First-principles data

- rhombohedral Cr₃S₄ [R3̄]: SevenNet-0 (machine-learned potential) (remark: without LO-TO splitting) highest Γ-point phonon frequency 382 cm⁻¹
- trigonal NaBaVF₆ [P312], +1% biaxial strain in (0001), no Poisson relaxation: DFT-PBEsol total magnetic moment per atom 0.2 μB per atom